First-principles data

Task: estimate the DFT-PBE result for ZrHfGe2O8 (I-4, No. 82).
Answer: average electron effective mass 0.82 m_0

Q: What does DFT-PBE give for Al3Ga3NAs5 (Pmm2, No. 25) (biaxially strained by +1.6% in the (001) plane, cell otherwise fixed)?
A: The average electron effective mass is 0.05 m_0.

Q: What does AM05 give for layered CoLiO2 (biaxially strained by -1.5% in the (11-20) plane)?
A: The average electron effective mass is 1.53 m_0.

Q: What does WC give for TiZrSr2O6 (P4/mmm, No. 123)?
A: The average electron effective mass is 0.59 m_0.

Task: estimate the DFT-PBE result for vacancy-ordered double perovskite Cs2SnCl6 (Fm-3m).
Answer: average electron effective mass 0.65 m_0

Task: estimate the GFN1-xTB (tight binding) result for GeSi3 (Cm, No. 8) (remark: doubtful).
Answer: average electron effective mass 0.35 m_0

Q: What does LDA+U give for CdSnO2 (P4mm, No. 99) (at the lattice parameters of SnZnO2)?
A: The average electron effective mass is 0.33 m_0.

Q: What does DFT-PBEsol give for InBN2 (P3m1, No. 156)?
A: The average electron effective mass is 0.18 m_0.

Task: estimate the DFT-PBEsol result for ZnCdS2 (P3m1, No. 156).
Answer: average electron effective mass 0.15 m_0

Task: estimate the optB88-vdW result for wurtzite MgTe (P63mc) (-1.5% biaxial strain in the (0001) plane).
Answer: average electron effective mass 0.18 m_0

Q: What does LAK give for In2Te5 (I4/m, No. 87) (remark: doubtful)?
A: The average electron effective mass is 0.28 m_0.

Task: estimate the DFT-PBE result for willemite-II Si3N4 (I-43d) (+1% biaxial strain in the (111) plane) (remark: doubtful).
Answer: average electron effective mass 0.70 m_0
In the lab, Si3N4 (amorphous) shows an electron mass of 0.5 m_e (film, approximate value).

Q: What does DFT-PBE give for CSiO4 (F-43m, No. 216)?
A: The average electron effective mass is 0.62 m_0.

Task: estimate the PBE+D3(BJ) result for GaInS2 (P-6m2, No. 187) (at the lattice parameters of InGaSe2).
Answer: average electron effective mass 0.16 m_0

Task: estimate the optB88-vdW result for W4SSe6Te (Cm, No. 8) (biaxially strained by -0.75% in the (100) plane) (remark: doubtful).
Answer: average electron effective mass 0.50 m_0

Q: What does DFT-PBEsol give for Sn4ZnMgO10 (Amm2, No. 38) (biaxially strained by +1% in the (001) plane)?
A: The average electron effective mass is 0.24 m_0.